DD-PBE0 predicts that interstitial H in amorphous In-Ga-Zn oxide (In:Ga:Zn = 3:1:1) (168-atom sample no. 4, Fermi level at the conduction band minimum, against ½H2) (remark: a learned potential made the glass; not checked against measurements) has a lowest defect formation energy over all sites, charge state +1 of -0.86 eV.

HISS gives interstitial H in amorphous In-W oxide (In:W = 14:1) (156-atom sample no. 6, Fermi level at the conduction band minimum, against ½H2) (remark: a learned potential made the glass; not checked against measurements) a lowest defect formation energy over all sites, charge state +1 of -1.30 eV, a defect formation energy at the lowest-energy site (q = -1, only the hydride counted for q = -1) of 0.53 eV and a formation energy of the charge -1 defect at its most stable site as an OH group with two electrons trapped alongside of 0.13 eV.

r2SCAN gives interstitial H in non-crystalline In-Mg oxide of metal ratio In:Mg = 5:1 (145-atom model no. 5, EF = E_CBM, chemical potential from ½H2) (remark: a learned potential made the glass; not checked against measurements) a lowest defect formation energy over all sites, charge state +1 of -1.36 eV and a defect formation energy at the lowest-energy site (q = -1, only the hydride counted for q = -1) of 1.24 eV.

r2SCAN predicts that interstitial H in non-crystalline In-W oxide of metal ratio In:W = 5:1 (mean across samples, EF at CBM, reservoir ½H2) (remark: a learned potential made the glass; not checked against measurements; single trapped electrons weren't searched, and may be lower in hybrids) has a lowest defect formation energy over all sites, charge state +1 of -1.05 eV and a defect formation energy at the lowest-energy site (q = -1, only the hydride counted for q = -1) of 0.57 eV.

DD-PBE0 predicts that H_i in amorphous InGaZnO4 with a low mass density of 5.24 g/cm³ (168-atom model no. 7, EF = E_CBM, chemical potential from ½H2) (remark: a learned potential made the glass; not checked against measurements) has a lowest defect formation energy over all sites, charge state +1 of -0.65 eV and a defect formation energy at the lowest-energy site (q = -1, only the hydride counted for q = -1) of -0.21 eV.

HSE06 predicts that interstitial H in non-crystalline Ga-Zn oxide of metal ratio Ga:Zn = 1:1 (162-atom model no. 7, EF = E_CBM, chemical potential from ½H2) (remark: a learned potential made the glass; not checked against measurements; includes a lasting rearrangement of the glass) has a formation energy of the charge -1 defect at its most stable site as an OH group with two electrons trapped alongside of 0.36 eV.

HISS gives H interstitial in amorphous In-Ga-Mg-O (In:Ga:Mg = 1:1:1) (154-atom model no. 1, EF = E_CBM, chemical potential from ½H2) (remark: a learned potential made the glass; not checked against measurements; includes a lasting rearrangement of the glass) a formation energy of the charge -1 defect at its most stable site as an OH group with two electrons trapped alongside of -0.98 eV.

HSE06 predicts that interstitial H in amorphous In-Sn oxide (In:Sn = 5:1) (155-atom sample no. 2, Fermi level at the conduction band minimum, against ½H2) (remark: a learned potential made the glass; not checked against measurements; includes a lasting rearrangement of the glass) has a formation energy of the charge -1 defect at its most stable site as an OH group with two electrons trapped alongside of 0.24 eV.

HSE06 predicts that H interstitial in amorphous In-Sn-Zn-O (In:Sn:Zn = 3:1:2) (145-atom model no. 2, EF = E_CBM, chemical potential from ½H2) (remark: a learned potential made the glass; not checked against measurements; includes a lasting rearrangement of the glass) has a formation energy of the charge -1 defect at its most stable site as an OH group with two electrons trapped alongside of 0.14 eV.

HISS predicts that interstitial H in non-crystalline Ga-Zn oxide of metal ratio Ga:Zn = 2:1 (168-atom model no. 3, EF = E_CBM, chemical potential from ½H2) (remark: a learned potential made the glass; not checked against measurements) has a lowest defect formation energy over all sites, charge state +1 of -0.18 eV and a defect formation energy at the lowest-energy site (q = -1, only the hydride counted for q = -1) of -0.21 eV.

HSE06 predicts that interstitial H in amorphous In-Si-Zn oxide (In:Si:Zn = 3:1:2) (145-atom sample no. 2, Fermi level at the conduction band minimum, against ½H2) (remark: a learned potential made the glass; not checked against measurements; includes a lasting rearrangement of the glass) has a formation energy of the charge -1 defect at its most stable site as an OH group with two electrons trapped alongside of 0.06 eV.

DD-PBE0 gives interstitial H in amorphous In-Sn-Zn oxide (In:Sn:Zn = 1:1:1) (150-atom sample no. 1, Fermi level at the conduction band minimum, against ½H2) (remark: a learned potential made the glass; not checked against measurements) a lowest defect formation energy over all sites, charge state +1 of -1.36 eV and a defect formation energy at the lowest-energy site (q = -1, only the hydride counted for q = -1) of 0.77 eV.

HSE06 (relaxed in HSE06) gives interstitial H in non-crystalline In-Zn oxide of metal ratio In:Zn = 1:2 (156-atom model no. 2, EF = E_CBM, chemical potential from ½H2) (remark: a learned potential made the glass; not checked against measurements; includes a lasting rearrangement of the glass) a formation energy of the charge -1 defect at its most stable site as an OH group with two electrons trapped alongside of 0.07 eV.

HISS gives interstitial H in non-crystalline In-Si oxide of metal ratio In:Si = 5:1 (155-atom model no. 1, EF = E_CBM, chemical potential from ½H2) (remark: a learned potential made the glass; not checked against measurements) a lowest defect formation energy over all sites, charge state +1 of -1.01 eV and a defect formation energy at the lowest-energy site (q = -1, only the hydride counted for q = -1) of -0.02 eV.

r2SCAN gives interstitial H in amorphous In-Hf oxide (In:Hf = 5:1) (155-atom sample no. 2, Fermi level at the conduction band minimum, against ½H2) (remark: a learned potential made the glass; not checked against measurements) a lowest defect formation energy over all sites, charge state +1 of -1.04 eV and a defect formation energy at the lowest-energy site (q = -1, only the hydride counted for q = -1) of 1.11 eV.

r2SCAN gives H interstitial in amorphous In-Al-Zn-O (In:Al:Zn = 3:1:2) (154-atom model no. 3, EF = E_CBM, chemical potential from ½H2) (remark: a learned potential made the glass; not checked against measurements; the trap may ionise in a larger cell) a formation energy of the charge -1 defect at its most stable site as an OH group with two electrons trapped alongside of 0.48 eV.

HSE06 (relaxed in HSE06) predicts that H interstitial in amorphous In-Ga-Zn-O (In:Ga:Zn = 2:3:1) (174-atom model no. 2, EF = E_CBM, chemical potential from ½H2) (remark: a learned potential made the glass; not checked against measurements) has a formation energy of the charge -1 defect at its most stable site as an OH group with two electrons trapped alongside of -0.32 eV.